Computed values

- reaction Ru(EtCp)2(g) + 14 NH3(g) → Ru(s) + 14 HCN(g) + 23 H2(g): ωB97M(2) with measured sublimation enthalpies (remark: the same calculation in ωB97M-V missed its lab check) reaction enthalpy at 298 K 25.86 eV
- reaction Rh(EtCp)(CO)2(g) + 37/4 O2(g) → Rh(s) + 7 CO2(g) + 2 CO(g) + 9/2 H2O(g): ωB97M-V with measured sublimation enthalpies (remark: this method missed its lab check) reaction enthalpy at 298 K -39.38 eV
- overall reaction MoCl4 (g) → Mo (s) + 2 Cl2 (g): CCSD(T) with measured sublimation enthalpies reaction enthalpy at 298 K 3.30 eV